crystal	symmetry	case	theory	remark	result
hexagonal Ga$_{3}$Hf$_{3}$Rh$_{2}$	P$\bar{6}$2m, #189	-	r2SCAN meta-GGA	-	interband contribution to ε$_{2}$ at 3 eV 17; interband contribution to ε$_{2}$ at 5 eV 11
orthorhombic BPd$_{8}$Sn$_{2}$	Immm, #71	-	r2SCAN meta-GGA	-	interband contribution to ε$_{2}$ at 0.5 eV 71; interband contribution to ε$_{2}$ at 0.75 eV 50; interband contribution to ε$_{2}$ at 1 eV 30; interband contribution to ε$_{2}$ at 1.25 eV 21; interband contribution to ε$_{2}$ at 1.5 eV 18; interband contribution to ε$_{2}$ at 2 eV 14
monoclinic C$_{4}$H$_{12}$CoO$_{9}$	Cc, #9	-	r2SCAN+U+rVV10	-	cobalt electric field gradient (V$_{zz}$) -9.61 ×10²¹ V/m²; EFG asymmetry parameter η at the Co site 0.82; Co quadrupolar coupling constant C$_{Q}$ (absolute value) 97.6 MHz; highest ν$_{NQR}$(Co) 19.4 MHz
monoclinic C$_{10}$H$_{13}$NO	P2$_{1}$, #4	-	HSE06 hybrid DFT	-	computed E$_{gap}$ 4.92 eV
monoclinic CaIn$_{8}$Mg$_{2}$	C2/m, #12	-	r2SCAN meta-GGA	-	Mg quadrupolar coupling constant C$_{Q}$ (absolute value) 0.867 MHz; highest ν$_{NQR}$(Mg) 0.258 MHz
trigonal ClRhS	P3m1, #156	-	r2SCAN+rVV10	-	convex hull distance ΔE$_{hull}$ 11 meV/atom; cohesive energy E$_{c}$ 4.19 eV atom⁻¹; ρ$_{calc}$ 4.93 g/cm3
tetragonal Cl$_{2}$LaO$_{2}$Pm	P4mm, #99	-	HSE06 hybrid DFT	4f levels left out	computed minimum direct band gap 5.84 eV
C17H12BrClN2O	P-1	-	r2SCAN+rVV10 shifted to the HSE06 gap	-	589 nm refractive index along an indicatrix axis inclined at 36° to b 1.72; n(589 nm) at 27° from c 1.82; real part of the refractive index at 589 nm with the electric field 36° off the a axis 2.16
tetragonal Ni$_{12}$Sn$_{3}$Ti	P4/mmm, #123	recoil-free γ-ray resonance absorption by tin-119	r2SCAN meta-GGA	-	average Mössbauer isomer shift (IS) referenced to CaSnO$_{3}$ or SnO$_{2}$ 1.40 mm/s
orthorhombic GeMn$_{4}$V$_{3}$	Pmmm, #47	-	r2SCAN meta-GGA	-	C$_{11}$ 177 GPa; C$_{12}$ 64.6 GPa; C$_{13}$ 69.0 GPa; C$_{22}$ 219 GPa; C$_{23}$ 25.2 GPa; C$_{33}$ 218 GPa
monoclinic BrCl$_{2}$Mn	C2/m, #12	-	r2SCAN+U+rVV10	-	m$_{dh}$* 10 m_e; N$_{v}$ at room temperature 8.2e+20 per cm³; splitting between the top valence band and the next same-spin band 0.16 eV
monoclinic La$_{5}$N$_{4}$Y	C2/m, #12	-	r2SCAN meta-GGA	-	worst-axis resistivity scaling figure of merit ρ$_{0}$ × λ 43.6 ×10⁻¹⁶ Ω m²; current spin polarisation P 7 %
monoclinic Al$_{3}$Mo	C2/m, #12	-	r2SCAN meta-GGA	-	interband contribution to ε$_{2}$ at 3 eV 23; interband contribution to ε$_{2}$ at 5 eV 17
tetragonal Fe$_{5}$TiV$_{4}$	P4/mmm, #123	-	r2SCAN meta-GGA	-	R at λ = 450 nm 52 %; R at λ = 550 nm 47 %; R at λ = 633 nm 49 %; R at λ = 650 nm 49 %
trigonal Ba$_{4}$CaMn$_{2}$O$_{9}$	P321, #150	-	r2SCAN+U	-	electron density-of-states effective mass 9.8 m_e; effective DOS N$_{c}$ (T = 300 K) 7.7e+20 per cm³; E(next same-spin CB) − E(lowest CB) 0.00 eV; hole effective mass 15 m_e; m$_{dh}$* 8.3 m_e; N$_{v}$ at room temperature 6e+20 per cm³
Nb5Ga2Ge	I4/mcm	-	r2SCAN meta-GGA	-	R at λ = 450 nm 49 %; R at λ = 550 nm 51 %; R at λ = 633 nm 52 %; R at λ = 650 nm 52 %
rhombohedral CuLiNb$_{2}$O$_{6}$	R3, #146	-	r2SCAN meta-GGA	-	bandgap (r2SCAN, SOC not included) 1.26 eV
KNa2InCl4	P2/m	-	r2SCAN + spin-orbit coupling	-	magnitude of the valence-band spin splitting 0.00 meV; spin-splitting parameter α of the valence band 0.00 eV Å; spin-splitting energy ΔE (CB) 0.00 meV; spin-splitting coefficient α$_{CB}$ 0.00 eV Å
hexagonal AsMn$_{2}$P	P$\bar{6}$m2, #187	-	r2SCAN meta-GGA	-	C$_{11}$ 128 GPa; C$_{12}$ 34.3 GPa; C$_{13}$ 50.2 GPa; C$_{33}$ 144 GPa; C$_{44}$ 71.8 GPa
triclinic C$_{11}$H$_{16}$BrClNOPt	P$\bar{1}$, #2	-	r2SCAN+rVV10	-	average atomic basin volume of chlorine from Bader analysis 30.5 Å3
rhombohedral Mn$_{2}$Pu	R$\bar{3}$m, #166	-	r2SCAN meta-GGA	-	optical absorption per unit volume of a small spherical particle in water between 400 and 700 nm 15 μm²/μm³; optical absorption per unit volume of a small spherical particle in water between 700 and 1350 nm 3.7 μm²/μm³
K2TlCrBr6	P21/c	-	r2SCAN+U+rVV10	-	largest local spin moment inside an integration sphere 2.93 μB; energy of the lowest competing magnetic order relative to the lowest altermagnetic order -0.9 meV per magnetic atom
MnFeTi(PO4)3	R3c	-	r2SCAN+U	-	K$_{0}$ 142 GPa
monoclinic CsLiSO$_{3}$·2H$_{2}$O	Cm, #8	-	r2SCAN meta-GGA	-	bulk-to-shear modulus ratio 2.67; longitudinal elastic wave velocity (v$_{l}$) 3.78 km s⁻¹; S-wave velocity V$_{S}$ 1.89 km s⁻¹; average speed of sound 2.12 km s⁻¹; Debye temperature T$_{D}$ 271 K; minimum lattice contribution to the thermal conductivity 0.77 W/(m·K)
monoclinic Er$_{2}$K$_{3}$PmTe$_{6}$	C2/m, #12	-	r2SCAN+rVV10 shifted to the HSE06 gap	4f levels left out	computed absorption edge offset above E$_{g}$ 0.95 eV; absorption threshold for vertical transitions at α = 10 μm⁻¹ 2.95 eV; coefficient of direct absorption for 589 nm light 0.00 per μm; ideal solar cell efficiency η (thickness L = 0.5 μm, direct absorption) 4.1 %
tetragonal AuBaInMg$_{2}$	I4mm, #107	-	r2SCAN meta-GGA	-	In 5p orbital occupancy per atom 3.3; centroid of the occupied In 5p PDOS (E$_{F}$ = 0) -1.56 eV
rhombohedral Ca$_{2}$Cu$_{2}$Si$_{2}$Sr	R$\bar{3}$m, #166	-	r2SCAN meta-GGA	-	interband contribution to ε$_{2}$ at 3 eV 7.6; interband contribution to ε$_{2}$ at 5 eV 5.3
Pd3PtAu2	P4/mmm	-	r2SCAN meta-GGA	-	⟨q$_{Bader}$⟩(Pd) 0.10 e; ⟨q$_{Bader}$⟩(Pt) -0.12 e; ⟨q$_{Bader}$⟩(Au) -0.09 e
triclinic Fe$_{3}$NiO$_{24}$P$_{6}$V$_{2}$	P1, #1	-	r2SCAN+U shifted to the HSE06 gap	-	589 nm refractive index along an indicatrix axis inclined at 47° to b 1.95; n(589 nm) at 43° from c 2.07; real part of the refractive index at 589 nm with the electric field 24° off the a axis 2.17
tetragonal BaIr$_{2}$Mg$_{2}$	I4/mmm, #139	-	r2SCAN meta-GGA	-	Ba 5p orbital occupancy per atom 6.0; centroid of the occupied Ba 5p PDOS (E$_{F}$ = 0) -12.83 eV; Ir 5d orbital occupancy per atom 8.6; centroid of the occupied Ir 5d PDOS (E$_{F}$ = 0) -1.87 eV
orthorhombic GeTi$_{3}$	Pmmn, #59	-	r2SCAN meta-GGA	-	distance between nearest titanium atoms 2.70 Å; distance between the nearest titanium and germanium atoms 2.72 Å
C11H17F3N2O2	P-1	-	r2SCAN + spin-orbit coupling	-	magnitude of the valence-band spin splitting 0.00 meV; spin-splitting parameter α of the valence band 0.00 eV Å; spin-splitting energy ΔE (CB) 0.00 meV; spin-splitting coefficient α$_{CB}$ 0.00 eV Å